compound & symmetry & system & theory & remark & ²⁹Si principal hyperfine coupling constant (smallest in magnitude) [MHz] & ²⁹Si principal hyperfine coupling constant (intermediate in magnitude) [MHz] & ²⁹Si principal hyperfine coupling constant of largest magnitude [MHz] \\
\hline
4H-SiC & #186 & Al_Si-Mg_Si, 4H polytype, charge -1, spin 1, on the hexagonal site of Si and the quasi-cubic site of Si, about Cs symmetry, nucleus: Si with 4 C at 1.82 to 1.90 Å, 1.82 Å from the atom with the most spin, mean of 2 alike & HSE06 hybrid DFT & the isotropic part lacks core polarization & 14.3 & 14.6 & 15.3 \\